First-principles data

Within r2SCAN ΔSCF, a defect pair of a Ga antisite on the Zn site and N replacing O (Ga(Zn)–N(O)) in indium gallium zinc oxide [P2/m, No. 10] (Ga and Zn ordered in rows, charge 0, on the O site with 2 Ga at 1.89 to 1.90 Å and 2 Zn at 1.99 to 2.34 Å, atom: O with 1 Ga at 2.00 Å and 3 In at 2.17 to 2.19 Å, 2.0 Å from the defect) (remark: such values missed their lab check) is found to have an O 1s binding energy shift with respect to the corresponding site in the pristine bulk of 0.06 eV, a ΔE_B(O 1s) relative to the perfect-crystal O site average of -0.18 eV, an O 1s BE shift due to initial-state effects, relative to the same lattice site in the pristine bulk of 0.06 eV and a final-state contribution to the O 1s core-level shift relative to the same site in the perfect crystal of 0.00 eV.